DFT results

compound & space group & system & method & result \\
\hline
FePd (iron palladium) & P-6m2, hexagonal & (11-20) surface, 4.1-Å-thick slab & PBE & electronic density of states near the Fermi level (within about 0.2 eV) 1.134 states/eV per atom; DOS spin polarization near E_F -65.70 %; highest spin moment of any atom 3.094 Bohr magnetons \\
Sc2GaN3 & Immm & neutral Ga-on-Sc antisite, 30-atom cell & PBEsol & calculated largest E_g near the Fermi energy 1.063 eV; calculated energy of the lowest unoccupied state relative to the highest occupied state 1.063 eV \\